HSE06 predicts that the AgCoPO4 (011) surface in P-1, no. 2 (terminated by O over O and AgCoP, from the bulk band edges) has an electron affinity of 3.33 eV. HSE06 gives Zn on In's site next to a vacancy of P in zinc-blende InP in F-43m (remark: shallow levels aren't counted) a highest stable charge of 2 e and a lowest stable charge of 0 e. HSE06 gives Sn substituting for Ga complexed with Sn substituting for Ga in hexagonal gallium nitride (remark: at or just beyond a band edge in HSE06) a transition level above valence band (+1/0) of 3.19 eV and a transition level below conduction band (+1/0) of 0.01 eV. r2SCAN with HSE06 band edges gives an O monovacancy in ScTiSbO6 in P-31c, no. 163 (in the growth that favours it most) (remark: further charges may be stable) a formation energy with Fermi level at valence band top (charge +2) of -3.20 eV, a formation energy with Fermi level at valence band top (charge +1) of -0.61 eV and a formation energy with Fermi level at valence band top (charge 0) of 1.61 eV. r2SCAN gives an O interstitial complexed with S substituting for O in m-hafnia (remark: S_O–O_i(+4) has rearranged away from the named sites) a binding energy (positive if they attract) (S_O(+4) + O_i(0) → S_O–O_i(+4)) of 3.60 eV. r2SCAN with HSE06 band edges gives an Y-on-Ga antisite defect in yttrium gallium garnet (Y3Ga5O12) (site 16a at 0 0 0) a unpaired electrons (charge +1) of 1 and a unpaired electrons (charge 0) of 0.00. r2SCAN+rVV10 gives ordered Ta0.5Nb0.5Se2 in C2/m, no. 12 an exfoliation energy of 24.8 meV/Å², an exfoliation energy of 87 meV/atom, a layer states at Fermi level of 0.64 per eV per atom, a layer work function of 4.93 eV and a layer thickness between outermost nuclei of 3.28 Å. r2SCAN+U+rVV10 gives KMoCl5 in C2/c, no. 15 a magnetic moment of 0.00 μB per atom. r2SCAN gives a neutral La monovacancy in lanthanum oxytelluride in I4/mmm, no. 139 (La-rich) a formation energy of 9.61 eV. HSE06 gives the (011) surface of Na3GeTe3 in P21/c (ending in Na over Na, from the bulk band edges) an electron affinity of 2.42 eV. r2SCAN with HSE06 band edges predicts that C substituting for O in Lu3B5O12 in Pmna, no. 53 (site 4g at 0.25 0.66 0.25, in the growth that favours it most) (remark: further charges may be stable) has a formation energy with Fermi level in mid gap of 4.24 eV. r2SCAN+rVV10 with HSE06 band edges predicts that interstitial H in potassium hexabromoselenate in P4/mnc, no. 128 (in the growth that favours it most) has a formation energy with Fermi level in mid gap of 0.96 eV.